Calculated properties

[PBEsol] tetragonal ordered SrZr0.5Ti0.5O3 [P4/mmm, tetragonal] (remark: doubtful): electron effective mass = 0.66 electron masses
[rev-vdW-DF2] monoclinic ordered MoSe0.25Te1.75 [Pm, monoclinic], under biaxial strain of -2.4% in the (001) plane, other dimensions fixed (remark: doubtful): electron effective mass = 0.43 electron masses
[PBEsol] rhombohedral O6 Sc1 Y3 [R3, rhombohedral], under biaxial strain of +1% in the (10-10) plane, other dimensions fixed: electron effective mass = 0.64 electron masses
[rev-vdW-DF2] trigonal ordered W0.5Mo0.5S1.5Se0.5 [P3m1, trigonal], (0001) biaxial strain, ε = -1%: electron effective mass = 0.52 electron masses